crystal; symmetry; functional; result
Hf3 Pd2 Zn3; P-62m; r²SCAN; "5d-projected local density of states at the Fermi level per eV per hafnium atom 1.17; 4d-projected local density of states at the Fermi level per eV per palladium atom 0.19; 3d-projected local density of states at the Fermi level per eV per zinc atom 0.016"
Cs1 Ir1 Os1 P2; I-4m2; r²SCAN; "5d-projected local density of states at the Fermi level per eV per osmium atom 0.37; 5d-projected local density of states at the Fermi level per eV per iridium atom 0.26; 3p-projected local density of states at the Fermi level per eV per phosphorus atom 0.17"
Mg1 Ni2 Zr1; P4/mmm; r²SCAN; "4d-projected local density of states at the Fermi level per eV per zirconium atom 0.75; 3d-projected local density of states at the Fermi level per eV per nickel atom 0.53"
Y5Os4Si14; P21/c; r²SCAN; "4d-projected local density of states at the Fermi level per eV per yttrium atom 0.44; 5d-projected local density of states at the Fermi level per eV per osmium atom 0.46; 3p-projected local density of states at the Fermi level per eV per silicon atom 0.19"